Calculated properties

The band of the rock of CH3 bonded to O (6 modes per cell) at the reacting site before the step O-Hf(OMe)3* + H2S → O-Hf(OMe)2(SH)* + MeOH (earlier: Hf(OMe)4 monomer binds at O-H and loses OMe as MeOH) on α-cristobalite SiO2(101) surface with 4.9 single silanol groups per nm² (1.6 nm² supercell) was studied in r2SCAN+rVV10 (remark: such values missed their lab check in r2SCAN+rVV10), where its harmonic vibrational frequency (intensity-weighted average) equals 1180 1/cm and its harmonic wavenumber after deuteration (H → D) equals 913 1/cm.